DFT results

Calculations on RuCu2 in Cmcm with r2SCAN-L yield a density of states within about 0.4 eV of the Fermi level of 1.018 states/eV per atom. With HSE06, we obtain for calcium lanthanum gallium silicide (CaLaGa$_2$Si$_2$) in P$\bar{3}$m1, No. 164 a density of states within about 0.4 eV of the Fermi level of 0.300 states/eV per atom. Calculations on paramontroseite vanadium dioxide (-1.2% isotropic strain within the (010) plane) with PBEsol+U yield a density of states within about 0.4 eV of the Fermi level of 0.114 states/eV per atom, a spin polarisation near the Fermi level of 99.96 % and a largest spin moment on one atom of 1.087 μB. Calculations on Sn$_2$Ge$_9$C in P3m1, No. 156 with PBEsol yield a density of states within about 0.4 eV of the Fermi level of 0.147 states/eV per atom. Calculations on Li3HfZr2Se6 in P-31m with rev-vdW-DF2 yield a density of states within about 0.4 eV of the Fermi level of 0.396 states/eV per atom, a highest zone-centre vibration of the computed cell of 328.7 cm⁻¹ and an energy of mixing from LiZrSe2 and LiHfSe2 in the P-3m1 structure of -2.291 meV/atom. Calculations on B2 RhMn with LDA (remark: not the ground state) yield a density of states within about 0.4 eV of the Fermi level of 1.240 states/eV per atom and a largest spin moment on one atom of 3.297 μB. Experiment gives RhMn (tetragonal CuAu (L1_0) type, P4/mmm) an ordered moment of 2.3 μB (for Mn, 77 K, neutron diffraction). With r2SCAN+rVV10, we obtain for Mg3MoW2Rh6 in Cmmm a density of states within about 0.4 eV of the Fermi level of 0.569 states/eV per atom. With rev-vdW-DF2, we obtain for the Nb-Ag-Pd compound Nb$_4$AgPd in Cmmm, No. 65 a density of states within about 0.4 eV of the Fermi level of 0.693 states/eV per atom.